Al₃Os₂ (I4/mmm), point defect Alᵢ, Al-Al split interstitial at an Al site, axis close to ⟨010⟩
functional: r2SCAN + dilute-defect thermodynamics with r2SCAN vibrations
remark: not checked against measurements; uses lower magnetic states in which it wasn't relaxed
log₁₀ of the thermal-equilibrium defect concentration per lattice site at 400 °C at exact stoichiometry: -37.7
log10 of the equilibrium defect concentration per lattice site at 400 °C with 0.2 at.% excess Al: -34.4
log10 of the equilibrium defect concentration per lattice site at 400 °C with 0.2 at.% excess Os: -41.0